Simulation summary

With DFT-PBE, we obtain for CrCoNi2B4 (Pm) (+1.5% biaxial strain in the (001) plane, other dimensions held) a mean nearest-neighbour (NN) spacing of 1.978 Å, a shortest bond length from Cr to its first coordination sphere of 2.148 Å and a largest Cr–ligand distance in the first coordination shell of 2.219 Å.
Calculations on an isolated sheet of GeSnSe4 with DFT (LDA) yield a mean nearest-neighbour (NN) spacing of 2.576 Å, a geometric thickness (center to center of the outermost atoms) of 3.114 Å, an a-axis length of 3.662 Å, a b of 6.355 Å and a ⟨dNN⟩ (Ge site, 6-fold coordination) of 2.564 Å.
Calculations on Ca5Si3 (I4/mcm) (on the lattice of Sr5Si3) with DFT-PBE yield a mean nearest-neighbour (NN) spacing of 3.064 Å and a mean first-shell distance at the Ca site of 3.316 Å.
Calculations on CaMgRb2F6 (Fm-3m) (+1% uniaxial strain along [001], other dimensions held) with DFT-PBE yield a mean nearest-neighbour (NN) spacing of 2.268 Å, a shortest bond length from F to its first coordination sphere of 2.037 Å and a largest F–ligand distance in the first coordination shell of 2.291 Å.
With DFT-PBEsol, we obtain for HfSiO4 (hafnium orthosilicate) (P2) (on the lattice of TiSiO4) a mean nearest-neighbour (NN) spacing of 1.691 Å and a ⟨dNN⟩ (Hf site, 4-fold coordination) of 1.917 Å.
With DFT-PBE, we obtain for a sheet of Ga2SeS a mean nearest-neighbour (NN) spacing of 2.428 Å, a geometric thickness (center to center of the outermost atoms) of 4.729 Å, an a-axis length of 3.720 Å and a ⟨dNN⟩ (Ga site, 4-fold coordination) of 2.439 Å.
With DFT-PBEsol, we obtain for PdCuSn8 (C222) (on the lattice of PdAuSn8) a mean nearest-neighbour (NN) spacing of 2.788 Å and a ⟨dNN⟩ (Cu site, 8-fold coordination) of 2.791 Å.
Calculations on an isolated sheet of PdNb2S6 (-1% biaxial strain in its plane) with DFT-PBEsol yield a mean nearest-neighbour (NN) spacing of 2.383 Å, a geometric thickness (center to center of the outermost atoms) of 3.690 Å, a shortest bond length from S to its first coordination sphere of 2.317 Å and a largest S–ligand distance in the first coordination shell of 2.578 Å.
With DFT-PBEsol, we obtain for NbTi3Si2Ge2 (Pmmm) (+2.25% uniaxial strain along [010], other dimensions held) a mean nearest-neighbour (NN) spacing of 2.597 Å, a shortest bond length from Si to its first coordination sphere of 2.604 Å and a largest Si–ligand distance in the first coordination shell of 2.966 Å.
Calculations on corundum-type indium(III) oxide (+2.25% uniaxial strain along [11-20], other dimensions held) with DFT-PBEsol yield a mean nearest-neighbour (NN) spacing of 2.146 Å, a shortest bond length from O to its first coordination sphere of 2.145 Å and a largest O–ligand distance in the first coordination shell of 2.288 Å.
Calculations on SnGeSeTe (Amm2) (-2.25% biaxial strain in the (001) plane, other dimensions held) with DFT-PBEsol yield a mean nearest-neighbour (NN) spacing of 2.799 Å, a shortest bond length from Se to its first coordination sphere of 2.654 Å and a largest Se–ligand distance in the first coordination shell of 3.115 Å.
Calculations on Ti4S5TeSe2 (Cm) (on the lattice of Sn4S5TeSe2) with DFT-r2SCAN yield a mean nearest-neighbour (NN) spacing of 2.389 Å and a ⟨dNN⟩ (Ti site, 6-fold coordination) of 2.597 Å.
Calculations on HfZrN2 (P4/nmm) (+2% biaxial strain in the (001) plane, other dimensions held) with DFT-PBE yield a mean nearest-neighbour (NN) spacing of 2.262 Å, a shortest bond length from Hf to its first coordination sphere of 2.239 Å and a largest Hf–ligand distance in the first coordination shell of 2.328 Å.
With DFT-r2SCAN, we obtain for TaNb2C3 (Cm) (on the lattice of TaNb2N3) a mean nearest-neighbour (NN) spacing of 2.225 Å and a ⟨dNN⟩ (C site, 6-fold coordination) of 2.230 Å.
With DFT-PBE, we obtain for Ti4HfCN4 (R3m) (+2% uniaxial strain along [11-20], other dimensions held) a mean nearest-neighbour (NN) spacing of 2.151 Å, a shortest bond length from Hf to its first coordination sphere of 2.235 Å and a largest Hf–ligand distance in the first coordination shell of 2.271 Å.
With DFT-PBEsol, we obtain for In2Al2AsSb3 (Pmm2) (+1.6% biaxial strain in the (100) plane, other dimensions held) a mean nearest-neighbour (NN) spacing of 2.678 Å, a shortest bond length from In to its first coordination sphere of 2.705 Å and a largest In–ligand distance in the first coordination shell of 2.824 Å.